{"compound": "La5Ag2Sn", "space_group": "I4/mcm", "method": "PET-OMat-S (machine-learned potential)", "isotropic shear modulus μ (Hill approximation) [GPa]": 12.52, "polycrystalline Young's modulus (Hill) [GPa]": 34.04, "stiffness matrix element C11 [GPa]": 56.07, "stiffness matrix element C12 [GPa]": 31.03, "stiffness matrix element C13 [GPa]": 35.93, "stiffness matrix element C33 [GPa]": 45.66}
{"compound": "NiRuSc2", "space_group": "P4/mmm, no. 123", "method": "DFT-PBEsol", "remark": "without LO-TO splitting", "highest phonon wavenumber at q = 0 (without LO–TO splitting) [1/cm]": 323}
{"compound": "HfZr3Sb2As2", "space_group": "P3m1", "method": "DFT-PBEsol", "stiffness matrix element C44 [GPa]": 115.7, "Poisson's ratio ν_H in the Hill approximation": 0.272, "longitudinal sound velocity v_l (polycrystalline) [km s⁻¹]": 4.998, "shear sound speed (polycrystalline) [km s⁻¹]": 2.799, "Debye temperature Θ_D from the average sound velocity [K]": 333.4}
{"compound": "CoPdNi4", "space_group": "C2/m", "system": "-3% uniaxial strain along [100]", "method": "DFT-PBEsol", "cell volume per atom [Å³/atom]": 11.1}
{"compound": "ordered GaSe0.75S0.25", "space_group": "Cm, no. 8", "system": "+1.5% shear strain between [010] and [100]", "method": "HSE06@PBE", "computed band-gap energy [eV]": 1.89}
{"compound": "BiAlPt2ZrHf", "space_group": "I-4, no. 82", "system": "+2% uniaxial strain along [001], other dimensions held", "method": "DFT-HSE06", "computed minimum vertical band gap [eV]": 1.181}
{"compound": "TaAlPb2O6", "space_group": "R-3, no. 148", "method": "rev-vdW-DF2", "heat of formation [eV per atom]": -2.39}
{"compound": "AuMo2", "space_group": "I4/mmm, no. 139", "method": "DFT-r2SCAN", "N(E) within ~0.2 eV of E_F [states/eV per atom]": 0.669, "average v_F [10⁵ m/s]": 5.717}
{"compound": "Al2Cu3Ti3Ni2", "space_group": "Pm, no. 6", "method": "DFT-PBEsol", "remark": "doubtful: it relaxed to a cell whose proportions differ from the given one's by over 8%", "magnetic moment [Bohr magnetons per atom]": 0.07}
{"compound": "Sr2Fe2OSe2F2", "space_group": "I4/mmm", "system": "spins alternating (101) planes", "method": "DFT (LDA)", "magnetic moment [Bohr magnetons per atom]": 0.00}
{"compound": "Al2Co3Fe", "space_group": "P4/mmm, no. 123", "system": "+1% uniaxial strain along [001]", "method": "DFT-PBEsol", "elastic strain energy [meV/atom]": 0.683, "uniaxial stress (+ tensile, − compressive) [GPa]": 1.874}
{"compound": "Li2Lu2Pd2SnSi", "space_group": "R3m", "system": "on the lattice of Li2Lu2Pd2SiGe", "method": "DFT-HSE06", "computed band-gap energy [eV]": 0.67}
{"compound": "LaAg2Pb2", "space_group": "I4/mmm", "method": "DFT-r2SCAN", "heat of formation [eV per atom]": -0.31}
{"compound": "HfMn2Cu", "space_group": "P4/mmm", "method": "WC", "magnetic moment [Bohr magnetons per atom]": 1.15}
{"compound": "CaAu2Sn7", "space_group": "I4/mmm", "system": "+2.25% uniaxial strain along [001]", "method": "MS0", "N(E) within ~0.2 eV of E_F [states/eV per atom]": 0.398}
{"compound": "RbSeO4F", "space_group": "P-1, no. 2", "method": "DFT-PBEsol", "heat of formation [eV per atom]": -0.92}